Calculations on BaNiSn3 in I4mm with PBEsol with spin–orbit coupling yield an ω_p (E ∥ a) of 4.2 eV and a c-axis plasma frequency of 3.5 eV. With DFT-HSE06, we obtain for holes in PrTeCl in P4/nmm a thermoelectric power at 600 K and a carrier density of 1e+18 cm⁻³ of 588 uV/K, a thermoelectric power at 600 K and a carrier density of 1e+19 cm⁻³ of 391 uV/K, a thermoelectric power at 600 K and a carrier density of 1e+20 cm⁻³ of 198 uV/K and a thermoelectric power at 600 K and a carrier density of 1e+21 cm⁻³ of 60 uV/K.